rigid-ion Morse (force field) run on SrMgO₂ (P3₁21) finished: bulk modulus = 78 GPa